Simulation summary

1. (100) surface of MgO, initially bare, where 2.8 O per nm² are each replaced by 2 Cl, recoil ejection of Mg from the surface, 0 K, 1.41 nm² cell, Mg kicked outward along the normal, 1 Mg-O and 3 Mg-Cl bonds to the surface, 0.40 Å below the topmost atom: r²SCAN molecular dynamics (remark: not checked against measurements) estimated outward kinetic energy E_k retained by the magnesium atom after ejection by a recoil of 11.14 eV 0.54 eV, estimated outward kinetic energy E_k retained by the magnesium atom after ejection by a recoil of 14.07 eV 3.58 eV